Computed values

## Ti3Pt2NiSi3 (P3m1), +2% uniaxial strain along [11-20], other dimensions held
DFT (r2SCAN) results
calculated band gap: 0.96 eV

## Ba6SSe3Te2 (C2/m)
PBE0 results
calculated band gap: 3.17 eV

## C10H10O4Te2 (P-1), at 0.5 GPa
SG4 results
calculated band gap: 2.33 eV

## Mg2CoAl (P6_3/mmc), on the lattice of Mg2PtAl
hybrid DFT (HSE06) results
calculated band gap: 0.00 eV

## BaGa4O7 (Pmn2_1), +1% biaxial strain in the (001) plane
hybrid DFT (HSE06) results
calculated band gap: 4.64 eV

## ZrHf2Se6 (P-31m)
DFT-LDA results
calculated band gap: 0.32 eV

## CoCu2Ti4 (R-3m)
DFT (r2SCAN) results
calculated band gap: 0.00 eV

## La2PdZnO6 (R-3)
ωB97X results
calculated band gap: 8.00 eV